Computed values

Task: estimate the SCAN result for substitutional germanium on the gallium site in CuPt-ordered GaAlAs2 (substitution level 1/7).
Answer: calculated largest gap near EF 0.850 eV and calculated E_LUMO − E_HOMO 0.000 eV